Task: estimate the ωB97M-V/SMD//B3LYP-D4 result for the intermediate for Sn-O bond breaking in aqueous HCl etching of SnO2 (cluster model Sn(OH)2F-OSn(OH)3) (3 further explicit waters, etchant at 1 mol/L, its parts already together, a path on which the metal first binds the new group; at this point: with the bond whole and a new group other than water on the metal).
Answer: Sn-O Wiberg bond order (bond to the leaving group) 0.39, intrinsic atomic orbital charge on the central Sn 1.88 e, intrinsic atomic orbital charge on the leaving O -0.86 e and Sn-Cl Wiberg bond order (new bond) 0.65

Q: What does ωB97M-V/SMD//B3LYP-D4 give for Sn(OH)-OSnOH + H2O2 (aq), TS3 of Sn-O cleavage, SnO cluster model, O-O bond of H2O2 preserved (3 further explicit waters, etchant at 1 mol/L, a path on which the metal first binds the new group; at this point: Sn-O breaks and H transfer)?
A: The Sn-O Wiberg bond order (bond to the leaving group) is 0.08, the intrinsic atomic orbital charge on the central Sn is 1.14 e and the intrinsic atomic orbital charge on the leaving O is -0.89 e.

Task: estimate the ωB97M-V/SMD//B3LYP-D4 result for the third TS in the Sn-O bond-breaking reaction between HF2⁻(aq) and the SnO2 model cluster Sn(OH)3-OSn(OH)3 (6 further explicit waters, etchant at 1 mol/L, a path on which the metal first binds the new group; at this point: H transfer).
Answer: Sn-O Wiberg bond order (bond to the leaving group) 0.28, intrinsic atomic orbital charge on the central Sn 2.00 e and intrinsic atomic orbital charge on the leaving O -0.75 e